| crystal | case | theory | remark | result |
|---|---|---|---|---|
| an O vacancy with added N near the interface of amorphous HfO2 on amorphous In3GaZn2O8 | 0.5 Å into the amorphous In3GaZn2O8 from interface 2 | HISS | one site in one model; the defect moves or rebonds away from this site; the same calculation in HSE06 missed its lab check | ε(+5/+1) − E$_{VBM}$, a-In$_{3}$GaZn$_{2}$O$_{8}$ 1.95 eV |
| interstitial O atom in the vicinity of the a-Al$_{2}$O$_{3}$/a-In$_{3}$GaZn$_{2}$O$_{8}$ interface | a-Al$_{2}$O$_{3}$, 2.2 Å from interface 1, neighbours 1 Al + 1 In + 1 O at q = +2, 2 Al + 1 In at q = -2 | r2SCAN meta-GGA | one site in one model; the glass itself may hold the carrier; the same calculation in HSE06 missed its lab check | ε(+1/0) − E$_{VBM}$, a-In$_{3}$GaZn$_{2}$O$_{8}$ 0.28 eV |